First-principles data

Task: estimate the rVV10 result for CdHg3O4 (Pm) (+1% biaxial strain in the (010) plane).
Answer: strain energy E_s 1.210 meV per atom and mean in-plane stress (negative in compression) 1.157 GPa

Q: What does Stillinger-Weber (force field) give for Hg4SSe3 (Cm)?
A: The V/N is 27.3 A^3/atom.

Task: estimate the HSE06 result for IrPt2 (Immm).
Answer: computed energy gap 0.00 eV

Task: estimate the N12 result for CrTiSi3C5 (P3m1).
Answer: highest spin magnetic moment among all atomic sites 1.877 Bohr magnetons

Q: What does PBEsol give for TiTaWAl (F-43m)?
A: The V/N is 16.1 A^3/atom.

Q: What does PBEsol give for BaSnHgO2Cl2 (Cm)?
A: The electron effective mass is 0.97 m_0.

Q: What does MS-PBEl give for BaSr2BPO3 (P63mc)?
A: The V/N is 20.6 A^3/atom.

Task: estimate the PBEsol result for ScZrSnC (P63mc).
Answer: bulk modulus 119 GPa

Q: What does PBEsol on HSE06 bands + SOC give for InGaN2 (P-4m2) (-2% biaxial strain in the (100) plane)?
A: The isotropic average of the electron mobility at T = 300 K is 2811 cm2/V·s, the electron mobility at 300 K averaged over directions in the strained plane is 2661 cm2/V·s, the cross-plane electron mobility (normal to the strained plane, 300 K) is 3112 cm2/V·s, the orientation-averaged mobility of holes at 300 K is 198.5 cm2/V·s, the μ_p (∥ strained plane, avg., 300 K) is 280.1 cm2/V·s and the 300 K hole mobility in the direction normal to the strained plane is 35.45 cm2/V·s.

Q: What does rSCAN give for In2AlGaSbAs3 (Cm)?
A: The computed energy gap is 0.50 eV.

Task: estimate the r2SCAN result for CsZnSb (P63/mmc).
Answer: E_f -0.51 eV/atom

Task: estimate the r²SCAN+rVV10 result for KrCl2 (P42/mnm).
Answer: mass per unit volume 2.044 g/cm3, mean nearest-neighbour distance 2.389 angstrom, unit-cell parameter a 5.896 angstrom and unit cell dimension c 7.231 angstrom

Task: estimate the HSE06 result for RbLiMg3O4 (Cm).
Answer: Rb-site bond length averaged over the 2 nearest neighbours 2.882 angstrom

Task: estimate the r²SCAN+D3(BJ) result for AgAlSSe (Pm) (remark: without LO-TO splitting).
Answer: highest optical phonon frequency at Γ 481 cm⁻¹

Q: What does rev-vdW-DF2 give for O1-NiO2 (+0.75% uniaxial strain along [1-100])?
A: The wavenumber of the lowest-lying optical phonon at the Brillouin zone centre (negative if imaginary) is 484.1 cm⁻¹, the Tr(κ_L)/3 at 300 K is 194.0 W m⁻¹ K⁻¹, the lattice contribution to the thermal conductivity normal to the c axis at 300 K is 289.4 W m⁻¹ K⁻¹, the lattice thermal conductivity in the c direction at 300 K is 3.135 W m⁻¹ K⁻¹ and the mean phonon thermal conductivity κ_ph at 300 K, excluding phonon-isotope scattering is 227.3 W m⁻¹ K⁻¹.

Task: estimate the HSE06 result for Ag2TiCrS4 (P2/m) (remark: doubtful).
Answer: total magnetic moment per atom 0.25 μ_B/atom

Q: What does PBEsol give for NaLi2AgI4 (I-42m) (-3% uniaxial strain along [110])?
A: The static k value is 5.2.

Task: estimate the r2SCAN result for Rb3TeH (Pm-3m).
Answer: wavenumber of the lowest-lying optical phonon at the Brillouin zone centre (negative if imaginary) 40.70 cm⁻¹, ε_∞ (isotropic average) 3.583, mean long-wavelength refractive index 1.893 and birefringence Δn (n_e − n_o) 0.000

Task: estimate the HISS+SOC result for Pb2HfTiO6 (Imm2) (remark: without LO-TO splitting).
Answer: highest optical phonon frequency at Γ 840 cm⁻¹

Task: estimate the PBEsol result for LuInGa2N4 (P3m1) (remark: without LO-TO splitting).
Answer: highest optical phonon frequency at Γ 665 cm⁻¹

Task: estimate the PBEsol result for Ba7SrSi16 (Pm).
Answer: V/N 27.3 A^3/atom

Q: What does MACE-MPA-0 (machine-learned potential) give for Ac2NOCl (P3m1)?
A: The V/N is 24.0 A^3/atom.

Q: What does r²SCAN+rVV10 give for PbZnSSe (P63mc)?
A: The harmonic mean of the directional hole effective masses is 0.497 m_0.

Task: estimate the r2SCAN result for Nb2Mo4IrGa (Pm) (remark: doubtful).
Answer: electron-phonon coupling strength λ 1.089 and electronic MFP λ_e (T = 300 K) 1.199 nm